At the HSE06 level, HfCaSb [P4/nmm] shows a N(E) within ~0.2 eV of E_F of 0.253 states/eV per atom, a G_H of 41.62 GPa, a modulus of elasticity (Hill average) of 103.3 GPa, a C11 of 118.5 GPa, a C12 of 63.72 GPa and a C13 of 30.22 GPa.

At the PBEsol level, Rb2PdF6 [P-3m1] (on the lattice of K2PdF6) shows a static dielectric constant of 5.

According to optB88-vdW, Tl2SnCd2Te4 [C2/m] has a conduction-band effective mass of 0.17 m_e.

At the PBEsol level, B5N2P2As [R3m] shows a N(E) within ~0.2 eV of E_F of 0.036 states/eV per atom.

At the SCAN level, BaKAs [F-43m] shows a formation enthalpy of -0.9 eV/atom.

According to r2SCAN+SOC, PtPdH6 [R-3] (+1.6% biaxial strain in the (10-10) plane, other dimensions held) has a N(E) within ~0.2 eV of E_F of 0.127 states/eV per atom, a strain energy of 1.193 meV atom⁻¹ and a direction-averaged in-plane stress σ_ip (positive for tension) of 1.410 GPa.

At the PBEsol level, BiLi2Rb [R3m] shows a C33 of 30.00 GPa, a C44 of 0.96 GPa and a VRH Poisson's ratio of 0.299.

At the PET-OMat-S (machine-learned potential) level, SnAlNaTeSe3 [P1] shows an incompressibility of 17 GPa.

According to HSE06+BSE, CaSiN2 [I-42d] (at 15 GPa) has a ground-state direct-exciton binding energy of 0.535 eV, a first bright exciton energy E_X of 5.059 eV and a refractive index at 589 nm including excitonic effects of 2.223.

According to LDA, In2Zn2CdO6 [R3m] has a calculated minimum direct energy gap of 0.482 eV.

At the LDA level, Ni5Si [Cmmm] shows a calculated electronic band gap of 0.0 eV.

According to HSE06+D3(BJ), ZrSSe [P3m1] (+3% biaxial strain in the (0001) plane, other dimensions held) has a calculated electronic band gap of 1.6 eV. Experimentally, ZrSSe (P-3m1) has a band gap of 1.46 eV (single crystal, n-type, approximate).

According to PBEsol, Na5AuO2Te [P4/mmm] has a C13 of 22.83 GPa, a C33 of 74.18 GPa, a C44 of 8.69 GPa and a polycrystalline longitudinal sound velocity of 3.617 km s⁻¹.

According to r²SCAN, Al3PdIr2 [P4/mmm] (on the lattice of Ir2PdGa3) has a phonon contribution to the basal-plane electrical resistivity at 300 K of 7.288 uOhm cm, a phonon-limited electrical resistivity ρ_c at 300 K of 6.207 uOhm cm, an EPC constant λ of 0.300 and a conduction-electron mean free path at 300 K of 33.43 nm.

According to r²SCAN, AlCoPt2 [P4/mmm] (remark: without LO-TO splitting) has a highest phonon wavenumber at q = 0 (without LO–TO splitting) of 261 cm^-1.

According to r²SCAN, Heusler ZrAu2In [Fm-3m] has a lowest q = 0 optical phonon frequency ν_opt (minus sign if imaginary) of 82.13 cm^-1, an EPC constant λ of 0.546 and a conduction-electron mean free path at 300 K of 5.891 nm.

At the PBEsol level, SnS2 [Pna21] shows a lowest q = 0 optical phonon frequency ν_opt (minus sign if imaginary) of 40.52 cm^-1.

At the r²SCAN level, Cd2GeTe4 [I-4] shows a lowest q = 0 optical phonon frequency ν_opt (minus sign if imaginary) of 43.81 cm^-1.

At the TPSS level, ordered Sn0.25Si0.25Ge0.5 [Pmm2] (-1.6% uniaxial strain along [100]) shows an average volume per atom of 25 Å³ per atom.

According to HSE06, NaLa2TaO6 [P21/c] has a smallest first-neighbour distance of sodium of 2.329 Å and a longest Na bond length in the first coordination shell of 2.391 Å.

According to HSE06, Na2GeBr2Cl2 [Cmmm] (+3% uniaxial strain along [010], other dimensions held) has a calculated minimum direct energy gap of 3.888 eV.

According to HSE06, GaAgCl3Br [P1] (remark: without LO-TO splitting) has a highest phonon wavenumber at q = 0 (without LO–TO splitting) of 361 cm^-1.

At the r²SCAN level, CdAu5Al [P4/mmm] shows a formation enthalpy of -0.2 eV/atom.

At the r²SCAN level, AgAlTe2 [R-3m] (on the lattice of InAlTe2) shows a N(E) within ~0.2 eV of E_F of 0.259 states/eV per atom, a ⟨v_F⟩ of 3.634 10⁵ m/s, a polarization-averaged intraband plasma energy of 1.550 eV, a basal-plane Drude plasma energy ħω_p of 1.724 eV, a c-axis Drude plasma frequency of 1.123 eV and a directionally averaged resistivity–mean free path product of 79.00 10⁻¹⁶ Ω m².